Computed values

crystal	system	functional	remark	result
hydroxylated anatase TiO₂(001) surface (4.7 terminal OH/nm²)	C atom (in C8H25HfN4; bonded to 3 H and N; one of 8 alike) of reacted Hf(NMe2)4 (turned into C8H25HfN4 (with H from the slab, on O and Ti)), surface coverage 0.78 nm⁻²	r2SCAN ΔSCF on r2SCAN+rVV10 geometries	not checked against measurements; the real surface's full reconstruction is left out; other products may be lower	core-level shift (CLS) of C 1s referenced to the C atom with 3 H and one N as nearest neighbors in an isolated Hf(NMe2)4 molecule -0.33 eV; carbon 1s chemical shift (initial-state part, relative to carbon bonded to 3 H and N in TDMAH vapour) 0.92 eV; C 1s final-state shift referenced to C bonded to 3 H and N in gaseous TDMAHf -1.25 eV
monoclinic HfO₂(1̄11) hydroxylated to 2.3 bridged and 2.3 terminal OH groups/nm²	C atom (bonded to H, C and N; 2.6 Å above the adsorbate-free surface's top heavy atom) of intact adsorbed imidazole, surface coverage 0.76 nm⁻²	r2SCAN ΔSCF on r2SCAN+rVV10 geometries	not checked against measurements	core-level C 1s binding-energy shift (relative to C bonded to H, C and N in gaseous imidazole, 1.37 and 1.37 Å from its heavy neighbours) 0.39 eV; initial-state part of the C 1s shift (relative to C bonded to H, C and N in gaseous imidazole, 1.37 and 1.37 Å from its heavy neighbours) 1.53 eV; final-state (screening) part of the C 1s shift (relative to C bonded to H, C and N in gaseous imidazole, 1.37 and 1.37 Å from its heavy neighbours) -1.14 eV
(101) surface of α-cristobalite SiO₂ with a single-silanol density of 4.9 nm⁻²	C atom (in C12H30HfN3; bonded to 3 H and C; one of 6 alike) of the adsorbed product of the step O-H* + Hf(NEt2)4 → O-Hf(NEt2)3* + HNEt2, surface coverage 0.61 nm⁻²	PBEsol ΔSCF on r2SCAN+rVV10 geometries	not checked against measurements; the product may have lower forms	core-level C 1s binding-energy shift (relative to C bonded to 3 H and C in gaseous Hf(NEt2)4) -0.17 eV
Ir(111) with one fcc-bound O atom per four top-layer Ir atoms (2×2 periodicity)	C atom (in C14H17Ru; bonded to 2 H and 2 C; one of 2 alike) of the adsorbed product of the step Ru(EtCp)2 → C14H17Ru* + H* (Ru(EtCp)2 dissociates at a C-H bond of an ethyl's CH3), surface coverage 0.98 nm⁻²	r2SCAN ΔSCF on r2SCAN+rVV10 geometries	not checked against measurements; the product may have lower forms	core-level C 1s binding-energy shift (relative to C bonded to 2 H and 2 C in gaseous Ru(EtCp)2, after adding the adsorbate-free surface's work function) -1.14 eV; initial-state part of the C 1s shift (relative to C bonded to 2 H and 2 C in gaseous Ru(EtCp)2, after adding the adsorbate-free surface's work function) 1.15 eV; final-state (screening) part of the C 1s shift (relative to C bonded to 2 H and 2 C in gaseous Ru(EtCp)2, after adding the adsorbate-free surface's work function) -2.29 eV